First-principles data

Task: estimate the HSE06 result for a threefold-coordinated Ge atom with one dangling bond and three O neighbours, near the interface between GeO<sub>2</sub> and Ge(001) (3.7 Å into the amorphous GeO2 from interface 2, total charge 0, reaction: Ge-H + H′2 → Ge-H′ + HH′) (remark: one path at one site in one model; the products have a lower arrangement; not checked against measurements).
Answer: activation energy for the reverse reaction, E<sub>a</sub>,r 2.93 eV and reaction energy ΔE<sub>r</sub> (E<sub>FS</sub> − E<sub>IS</sub>) 0.33 eV

Q: What does r²SCAN give for vanadium (V, which isn't a vacancy) on In's site in bixbyite In2O3 in Ia-3 (in its lowest form at each charge) (remark: the supercell may bias an open shell's anisotropy; not checked against measurements)?
A: The lowest eigenvalue of the elastic dipole tensor in charge state +1, with the Fermi level at the VBM (positive for lattice expansion) is -9.8 eV, the median eigenvalue of P<sub>ij</sub> for q = +1 and E<sub>F</sub> = E<sub>v</sub> (positive = lattice expansion) is -9.5 eV and the largest principal value of the elastic dipole tensor in charge state +1 with the Fermi level at the VBM (positive for lattice expansion) is -7.6 eV.

Task: estimate the LDA result for Gd-substituted wurtzite AlN (33.3% cation-site substitution) ((0001) thin film under 0% biaxial strain, one quasirandom Al<sub>32</sub>Gd<sub>16</sub>N<sub>48</sub> supercell) (remark: the same calculation in r2SCAN+rVV10 missed its lab check).
Answer: high-frequency dielectric constant perpendicular to the c axis 5.91 and high-frequency dielectric constant parallel to the c axis 5.95

Task: estimate the BEEF-vdW on rescaled rev-vdW-DF2 geometries result for W in place of one Ir atom 4.4 Å below the Ir(111) surface (remark: the same calculation in rev-vdW-DF2 missed its lab check on pure metals).
Answer: substitutional formation energy E<sub>form</sub> (W supplied by solid tungsten, Ir removed to solid iridium) -1.24 eV

Task: estimate the HISS result for a Ga dangling bond (backed by three As) near the interface of Al2O3 on In0.5Ga0.5As(110) (1.1 Å into the In0.5Ga0.5As from interface 1, the upper (110) face of In0.5Ga0.5As against Al2O3) (remark: one site in one model; one charge is only metastable; a charge may be bound only by the small cell; the same calculation in HSE06 failed its lab check on Si and SiC).
Answer: trap energy E<sub>T</sub> − E<sub>V</sub> for the +1/-1 transition, with respect to the In<sub>0.5</sub>Ga<sub>0.5</sub>As valence band 1.12 eV and trap energy E<sub>T</sub> − E<sub>V</sub> for the 0/-1 transition, with respect to the In<sub>0.5</sub>Ga<sub>0.5</sub>As valence band 1.06 eV

Task: estimate the r²SCAN result for Ti at the Σ5 (001) twist grain boundary in fcc Rh (substituting on the most compressed Rh site, one solute atom per 0.72 nm²) (remark: this method missed its lab check).
Answer: solute segregation energy, referenced to a substitutional site in bulk Rh (negative values favour segregation) 0.04 eV

Task: estimate the ωB97M-V//ωB97X-D3(BJ) result for gaseous BaI (name: barium monoiodide) (remark: not checked against measurements; the ion may have a lower form; the neutral has a lower form).
Answer: adiabatic IE 4.94 eV

Task: estimate the RPBE ΔSCF on r²SCAN+rVV10 geometries result for a Cl atom (bonded to Si of the surface) of reacted PCl3 (split into Cl2P (on Ni and Si) and Cl (on Si)) on bare NiSi(010), in the setting Pnma, whose b is the shortest axis (coverage 0.89 per nm²) (remark: its lab check passed, but had no case like this; the thin slab distorts; the surface is metastable, as it has a lower form; other products may be lower).
Answer: Cl 2p3/2 binding energy (referenced to the Fermi level, calibrated to one measured line) 198.65 eV

Q: What does r²SCAN give for an In atom (bonded to 6 O at 2.11 to 2.45 Å) in a-InGaZnO<sub>4</sub> (cooling rate 3 K/ps) (non-defective cell, melt-quench realization 8) (remark: such values missed their lab check, which had only other elements; a learned potential made the glass)?
A: The indium-115 quadrupolar coupling C_Q is 229 MHz and the EFG asymmetry parameter η is 0.46.

Q: What does PW6B95-D3(BJ)//ωB97X-D3(BJ) give for the bimolecular gas-phase insertion step SiCl<sub>2</sub> + Al(CH<sub>3</sub>)<sub>2</sub>Cl → Al(SiCl<sub>3</sub>)(CH<sub>3</sub>)<sub>2</sub>?
A: The ΔH of reaction at 298 K is -73.3 kJ/mol.

Task: estimate the r²SCAN molecular dynamics result for one impact of a neutral 25 eV He atom on clean (100)-oriented tungsten surface (normal incidence, impact parameters 1.18 Å to top-layer W and 1.37 Å to W at depth 1.5 Å, slab at 0 K, depth measured from the topmost host atom, positive inward) (remark: one trajectory, not a mean).
Answer: depth of the projectile at t = 53.3 fs -3.73 angstrom

Q: What does r²SCAN give for the O atom (of those within 4 Å) whose 1s level changes most at interstitial H (charge -1) in amorphous In-Ga-Zn oxide (In:Ga:Zn = 1:1:4) (remark: such values missed their lab check; a learned potential made the glass; some sites include a lasting rearrangement of the glass; most sites probably have a lower form)?
A: The mean magnitude of the ¹⁷O quadrupolar coupling constant C_Q over 16 sites is 3.58 MHz, the lowest absolute value of C_Q(¹⁷O) across 16 sites is 0.94 MHz, the greatest magnitude of C_Q = e²qQ/h for ¹⁷O among 16 sites is 4.75 MHz, the SD (1σ) of abs(C_Q) for ¹⁷O over 16 sites is 1.09 MHz, the ¹⁷O C_Q magnitude (mean of the 3 sites with 1 In and 2 Zn neighbors) is 3.81 MHz and the ¹⁷O C_Q magnitude (mean of the 3 sites with 1 In and 3 Zn neighbors) is 3.33 MHz.

Q: What does HSE06 on r²SCAN geometries give for an O atom (bonded to 3 In; 3.38 Å from the defect) at an O vacancy (charge +2; the missing O was bonded to 4 In; nearest metals In at 2.4 Å, In at 2.5 Å, In at 2.6 Å, In at 3.1 Å and In at 3.2 Å) in amorphous indium gallium oxide with an atomic In:Ga ratio of 3:1 (remark: such values missed their lab check; a learned potential made the glass; includes a lasting rearrangement of the glass)?
A: The ¹⁷O quadrupolar coupling constant C_Q is 5.42 MHz.

Task: estimate the ωB97M-V//ωB97X-D3(BJ) result for the gas-phase protolysis Ir(EtCp)(cod) + CH3OH → Ir(CH3O)(cod) + EtCpH (EtCpH: 1-ethylcyclopentadiene, cod: 1,5-cyclooctadiene) (remark: this method missed its lab check on transition metals' reaction enthalpies).
Answer: ΔH of reaction at 298 K 199.2 kJ/mol, reaction free energy ΔG at 100 °C and 1 bar 185.3 kJ/mol, reaction free energy ΔG at 200 °C and 1 bar 181.5 kJ/mol, reaction free energy ΔG at 300 °C and 1 bar 177.8 kJ/mol and reaction free energy ΔG at 400 °C and 1 bar 174.1 kJ/mol

Q: What does ωB97M-V/SMD//B3LYP-D4 with 12 explicit outer waters give for the aqueous equilibrium [MoF(H2O)5]²⁺ + F⁻ ⇌ [MoF2(H2O)4]⁺ + H2O (remark: this method missed its lab check; the method's mean absolute error on like measurements is 1.8 log units)?
A: The log10 K<sub>assoc</sub> at T = 25 °C is 3.4 and the Δ<sub>r</sub>G° at 25 °C is -19.2 kJ/mol.

Q: What does LDA give for Tb-doped tetragonal (P42/nmc) ZrO<sub>2</sub> with Tb on 6.25% of cation sites and compensating vacancies on 1.56% of O sites (σ = 0, single SQS configuration, Zr<sub>30</sub>Tb<sub>2</sub>O<sub>63</sub>) (remark: not checked against measurements; 4f levels left out)?
A: The calculated electronic band gap (counting any defect levels) is 3.90 eV.